Simulation summary

the reaction MoH(Cp)* → Mo(Cp)* + H* on Mo(321) was studied in optB88-vdW//rev-vdW-DF2 (remark: the same calculation in rev-vdW-DF2 missed its lab check), where its reaction barrier measured from the adsorbed reactant equals 0.18 eV. the elementary step NHNH* + * → NHN* + H* on Rh(211) was studied in r2SCAN+rVV10//rev-vdW-DF2 (remark: the same calculation in rev-vdW-DF2 missed its lab check; the slab's lower magnetic state isn't used), where its reaction barrier measured from the adsorbed reactant equals 1.10 eV and its E_a,app (from the gas-phase reactant) equals -1.92 eV. the reaction SiFI* → SiF* + I* on Si-terminated C54-TiSi2(111) was studied in r2SCAN+rVV10//rev-vdW-DF2 (remark: the same calculation in rev-vdW-DF2 missed its lab check; the saddle has no imaginary mode on a rigid slab), where its reaction barrier measured from the adsorbed reactant equals 0.43 eV. SiClF3* → SiF3* + Cl* on the Si-terminated NiSi2(111) surface was studied in r2SCAN+rVV10//rev-vdW-DF2 (remark: the same calculation in rev-vdW-DF2 missed its lab check), where its reaction barrier measured from the adsorbed reactant equals 0.81 eV and its E_a,app (from the gas-phase reactant) equals 0.52 eV. the reaction cyclo[CCHCHCHCH]* → CHCHCHCHC* on Al/Rh-terminated RhAl(110) was studied in optB88-vdW//rev-vdW-DF2 (remark: the same calculation in rev-vdW-DF2 missed its lab check; the saddle has no imaginary mode on a rigid slab), where its reaction barrier measured from the adsorbed reactant equals 1.17 eV. CH2NH* → CH2* + NH* on Si-terminated tetragonal MoSi2(112) was studied in r2SCAN+rVV10//rev-vdW-DF2 (remark: the same calculation in rev-vdW-DF2 missed its lab check; the surface itself rearranges), where its reaction barrier measured from the adsorbed reactant equals 1.50 eV and its E_a,app (from the gas-phase reactant) equals -0.48 eV. Within RPBE//rev-vdW-DF2, the surface reaction CHCHO_ads → HCO_ads + CH_ads over Ir(111) is found to have a reaction barrier measured from the adsorbed reactant of 0.66 eV. Within optB88-vdW//rev-vdW-DF2, the surface reaction CH3CH2CH2CH_ads → CH3CH2CH2C_ads + H_ads on Al3Sc(111), Al/Sc termination (remark: the same calculation in rev-vdW-DF2 missed its lab check) is found to have a reaction barrier measured from the adsorbed reactant of 1.22 eV.